| compound | space group | case | functional | remark | result |
|---|---|---|---|---|---|
| BiMg2SbO6 | R3 | - | DFT (r2SCAN) | - | hole polaron mass 10 m_e |
| Ca2MnPd3Ge4 | P-4m2 | - | r2SCAN + SOC | - | orbital moments (spins along c, Mn) 0.009 μB; orbital moments (spins along a, Mn) 0.011 μB |
| ZnAuF6 | P21/c | recoil-free γ-ray resonance absorption by gold-197 | DFT (r2SCAN) | - | quadrupole splitting (Au) -2.43 mm/s; field gradient Vzz (Au) -22.9 ×10²¹ V/m² |
| TlInS2-III | P63/mmc | holes | HSE06 + SOC | - | highest power factor over relaxation time (900 K) 27 ×10¹⁰ W/(m K² s) |
| Pt3Au | R-3m | 197Au Mössbauer spectrum | DFT (r2SCAN) | - | quadrupole splitting (Au) -0.14 mm/s; field gradient Vzz (Au) -1.29 ×10²¹ V/m²; field gradient's asymmetry (Au) 0.00 |
| CsLaZnTe3 | Cmcm | - | HSE06 + SOC | - | undoped Seebeck coefficient with scattering by density of states (900 K) -358 μV/K |
| ScGe2TaO8 | I-4m2 | holes | HSE06 + SOC | - | Seebeck coefficient at 900 K (doping 1e+18 per cm³) 870 μV/K; Seebeck coefficient at 900 K (doping 1e+19 per cm³) 672 μV/K; Seebeck coefficient at 900 K (doping 1e+20 per cm³) 474 μV/K; Seebeck coefficient at 900 K (doping 1e+21 per cm³) 277 μV/K |
| La2AuZnSi2 | P-6m2 | - | DFT (r2SCAN) | - | bulk modulus 86 GPa |
| Sr2PtAuN | P4/mmm | - | DFT (r2SCAN) | - | field gradient Vzz (Au) -9.97 ×10²¹ V/m²; field gradient's asymmetry (Au) 0.00 |
| Cu2Te2Se5 | C2/m | - | r2SCAN + SOC | The undoped crystal's own electrons and holes change the coefficient by 10 μV/K or more up to 10²¹ per cm³ at 300 K, up to 10²¹ at 600 K and up to 10²¹ at 900 K, and the second set's often at heavier doping and lower temperature too. Those values hang on the overlap, and on giving electrons and holes the same relaxation time. r2SCAN can close a real gap | undoped Seebeck coefficient (third, 300 K) 2 μV/K; undoped Seebeck coefficient (third, 600 K) 3 μV/K; undoped Seebeck coefficient (third, 900 K) 8 μV/K |
| Rb2CrF8 | C2/m | - | DFT (r2SCAN) | - | site moments (Cr) 0.83 μB |
| FePd4Pt3 | Pmmn | - | DFT (r2SCAN) | - | field gradient's asymmetry (Fe) 0.06 |
| BaIr3Ge2 | P6/mmm | recoil-free γ-ray resonance absorption by iridium-193 | DFT (r2SCAN) | - | quadrupole splitting (Ir) 0.91 mm/s; field gradient Vzz (Ir) 5.82 ×10²¹ V/m²; field gradient's asymmetry (Ir) 0.32 |
| SiGe (001) contacted by Au2Bi | - | - | DFT (r2SCAN) | - | interface energy 0.35 J/m² |
| Ba2Ca2Zn | I4/mmm | - | DFT (r2SCAN) | - | field gradient Vzz (Ba) 0.16 ×10²¹ V/m²; field gradient's asymmetry (Ba) 0.00; quadrupole coupling size (Ba) 0.910 MHz; highest NQR line (Ba) 0.455 MHz; field gradient Vzz (Ca) -0.20 ×10²¹ V/m²; field gradient's asymmetry (Ca) 0.00 |
| Sb2S3 | P-1 | conduction electrons | HSE06 + SOC | - | Seebeck coefficient at 300 K (doping 1e+21 per cm³) -34 μV/K |
| SrZnPu2N4 | Cmcm | - | DFT (r2SCAN) | - | nearest neighbours (Zn–N) 1.98 Å; nearest neighbours (Pu–N) 2.28 Å; nearest neighbours (Sr–N) 2.66 Å |
| Sr2YCu2MnO7 | Ima2 | - | DFT (r2SCAN) | - | Curie Weiss temperature -18 K |
| RbH (100) on Pb2ZrTiO6 (110) [perovskite (100)] | - | - | r2SCAN+rVV10 with HSE06 band edges | - | conduction offset (film less substrate) 1.03 eV |
| amorphous Zr50Nb29Ta14Ni7 | - | - | DFT (r2SCAN) | a learned potential made the glass | Young's modulus 67.890 GPa |
| a-Sr0.8Si0.2O1.2 on Si | - | - | r2SCAN with hybrid band edges | a learned potential made the glass; this method failed its lab check | electron barrier 1.552 eV |
| BaIrZn3 | Imma | 193Ir Mössbauer spectrum | DFT (r2SCAN) | - | quadrupole splitting (Ir) 1.00 mm/s; field gradient Vzz (Ir) 5.78 ×10²¹ V/m²; field gradient's asymmetry (Ir) 0.86 |
| Nb3CrB7 | Cmcm | - | r2SCAN + SOC | - | magnetic anisotropy constant 0.018 MJ/m³; magnetic anisotropy energy 0.011 meV per magnetic atom |
| YAu2Al | R-3m | - | DFT (r2SCAN) | - | field gradient Vzz (Au) 15.4 ×10²¹ V/m²; field gradient's asymmetry (Au) 0.00; quadrupole coupling size (Au) 204 MHz; highest NQR line (Au) 102 MHz |